Simulation summary

TiLaO3F (#62) | DFT-r2SCAN | net moment: 0.0 μB/atom
chlorine nitrate (#4) | r2SCAN+rVV10 | net moment: 0.0 μB/atom
Sn2CsBr5 (#46) | r2SCAN, of the electrons alone, at long wavelengths | birefringence: 0.277 | refractive index: 2.099
Cr2AgLi3O8 (#5) | the Bethe-Salpeter equation (on r2SCAN's bands) | binding energy of the lowest singlet exciton by the Bethe-Salpeter equation: 1.122 eV | height of the first bright exciton above the lowest singlet: 0.000 meV | total oscillator strength of the first bright exciton: 0.12 per nm³ | best-polarised oscillator strength of the first bright exciton: 0.4 per nm³ | height of the lowest singlet exciton above the lowest triplet: 266.0 meV
IrSc2 (#62) | DFT-r2SCAN | spin polarisation of the current, negative for the minority spin: 0.0 % | lowest plasma frequency of any direction: 2.16 eV | highest plasma frequency of any direction: 2.55 eV | resistivity times mean free path: 17.7 10⁻¹⁶ Ω m² | resistivity times mean free path, along the best axis: 15.6 10⁻¹⁶ Ω m² | resistivity times mean free path, along the worst axis: 19.9 10⁻¹⁶ Ω m²
ScHgF3 (#221) | rev-vdW-DF2 | density: 6.70 g/cm³ | energy above competing phases: 257 meV/atom
caesium dibromochloride (#10) | r2SCAN+rVV10 | calculated band gap: 2.4 eV
PtV7 (#200) | DFT-r2SCAN | lowest plasma frequency of any direction: 3.80 eV | highest plasma frequency of any direction: 3.80 eV | root-mean-square Fermi velocity: 2.53 10⁵ m/s | resistivity times mean free path: 9.3 10⁻¹⁶ Ω m² | resistivity times mean free path, along the best axis: 9.3 10⁻¹⁶ Ω m² | resistivity times mean free path, along the worst axis: 9.3 10⁻¹⁶ Ω m²